Simulation summary

Compound; Space group; Method; Minimum optical phonon frequency ω_min at the Γ point (imaginary modes negative) [cm-1]
SnLiNO; Pmmn, No. 59; PET-OMAD-S (machine-learned potential); 113.0
Hg2ZrSb; I-4m2, No. 119; DFT (PBEsol); 50.83
MoAu3Ni; C2/c; EAM (force field); 32.47
Al4Te2SeS; R3m, No. 160; PET-OMAD-S+D3(BJ) (machine-learned potential); 27.26